DFT results

compound & space group & case & functional & remark & result \\
\hline
Ga2Se2Te & - & sheet & MACE-MPA-0 (machine-learned potential) & - & formation energy from the elements -0.36 eV/atom \\
In3AuSn & Cm & -2% uniaxial strain along [010] & DFT (PBE) & - & longest center-to-vertex distance in the In coordination polyhedron 3.215 Å; average strain perpendicular to the loading direction 0.892 % \\
MgHgHF3 & Cmcm & - & DFT (PBEsol) & - & mean atomic volume 13.3 Å³/atom \\
Ni6GeSi2 & P-62m, #189 & - & MACE-MPA-0 (machine-learned potential) & - & compression modulus 193 GPa \\
K4CrPtF12 & R-3m, #166 & biaxial ε∥ = +1.5%, (0001) plane & DFT (PBE) & - & mean atomic volume 17.2 Å³/atom \\
ordered Ta1.5Nb0.5O5 & P4mm, #99 & - & PW91 & doubtful: it includes the strain energy of another functional's geometry & formation energy from the elements -2.73 eV/atom \\
In2AlAs2Sb & Imm2, #44 & -2% [001] uniaxial strain & CHGNet 0.3.0 (machine-learned potential) & - & lowest zone-centre optic mode frequency (negative when imaginary) 20.08 cm^-1 \\
Si2GeO6 & C2 & - & optB88-vdW & - & electron effective mass m* 0.53 m_0 \\